Simulation summary

[DFT-r2SCAN] CuInAl (P4/nmm): shear modulus G = 47.7 GPa, Young's modulus = 121 GPa, transverse contraction ratio = 0.27, ρ = 6.27 g cm⁻³, bulk modulus −V(∂P/∂V) = 86.9 GPa, universal anisotropy index (5G_V/GR + KV/KR − 6) = 0.07
[DFT-r2SCAN] strontium manganese nitride Sr2MnN2 (No. 12): shear modulus G = 37.0 GPa, Young's modulus = 93.6 GPa, transverse contraction ratio = 0.26, ρ = 4.71 g cm⁻³, bulk modulus −V(∂P/∂V) = 65.2 GPa, universal anisotropy index (5G_V/GR + KV/KR − 6) = 0.36
[DFT-r2SCAN] Sr2MgZn4Si3 (P-4m2): shear modulus G = 48.5 GPa, Young's modulus = 116 GPa, transverse contraction ratio = 0.20, ρ = 4.59 g cm⁻³, bulk modulus −V(∂P/∂V) = 64.7 GPa, universal anisotropy index (5G_V/GR + KV/KR − 6) = 0.03
[DFT-r2SCAN] manganese iron tin nitride Mn6FeSnN2 (No. 123): shear modulus G = 74.4 GPa, Young's modulus = 186 GPa, transverse contraction ratio = 0.25, ρ = 6.86 g cm⁻³, bulk modulus −V(∂P/∂V) = 125 GPa, universal anisotropy index (5G_V/GR + KV/KR − 6) = 0.02
[DFT-r2SCAN] La-Mg-Ag-In compound LaMgAg4In2 (No. 166): shear modulus G = 22.2 GPa, Young's modulus = 60.3 GPa, transverse contraction ratio = 0.36, ρ = 7.89 g cm⁻³, bulk modulus −V(∂P/∂V) = 68.2 GPa, universal anisotropy index (5G_V/GR + KV/KR − 6) = 2.1
[r²SCAN+U] magnesium nickel rhodium oxide MgNiRhO4 (No. 74): shear modulus G = 56.5 GPa, Young's modulus = 152 GPa, transverse contraction ratio = 0.35, ρ = 5.52 g cm⁻³, bulk modulus −V(∂P/∂V) = 169 GPa, universal anisotropy index (5G_V/GR + KV/KR − 6) = 0.67
[DFT-r2SCAN] Ca5Ge2P6 (No. 55): shear modulus G = 34.1 GPa, Young's modulus = 85.0 GPa, transverse contraction ratio = 0.25, ρ = 3.03 g cm⁻³, bulk modulus −V(∂P/∂V) = 55.7 GPa, universal anisotropy index (5G_V/GR + KV/KR − 6) = 0.58
[DFT-r2SCAN] Sr-Ag-Bi compound SrAg4Bi (No. 216): shear modulus G = 22.8 GPa, Young's modulus = 61.4 GPa, transverse contraction ratio = 0.35, ρ = 8.98 g cm⁻³, bulk modulus −V(∂P/∂V) = 66.4 GPa, universal anisotropy index (5G_V/GR + KV/KR − 6) = 0.12
[DFT-r2SCAN] Mg2SnGeN4 (No. 31): shear modulus G = 77.7 GPa, Young's modulus = 198 GPa, transverse contraction ratio = 0.28, ρ = 4.82 g cm⁻³, bulk modulus −V(∂P/∂V) = 148 GPa, universal anisotropy index (5G_V/GR + KV/KR − 6) = 0.13
[DFT-r2SCAN] La-Pd-Cu compound La3Pd6Cu2 (No. 229): shear modulus G = 33.5 GPa, Young's modulus = 89.6 GPa, transverse contraction ratio = 0.34, ρ = 8.91 g cm⁻³, bulk modulus −V(∂P/∂V) = 90.8 GPa, universal anisotropy index (5G_V/GR + KV/KR − 6) = 0.73
[DFT-r2SCAN] Pd-Cu-Zn compound PdCu6Zn (No. 187): shear modulus G = 51.2 GPa, Young's modulus = 139 GPa, transverse contraction ratio = 0.35, ρ = 9.43 g cm⁻³, bulk modulus −V(∂P/∂V) = 159 GPa, universal anisotropy index (5G_V/GR + KV/KR − 6) = 0.35
[DFT-r2SCAN] V-W-Cr compound V3W2Cr (No. 65): shear modulus G = 78.4 GPa, Young's modulus = 208 GPa, transverse contraction ratio = 0.33, ρ = 11.4 g cm⁻³, bulk modulus −V(∂P/∂V) = 199 GPa, universal anisotropy index (5G_V/GR + KV/KR − 6) = 0.47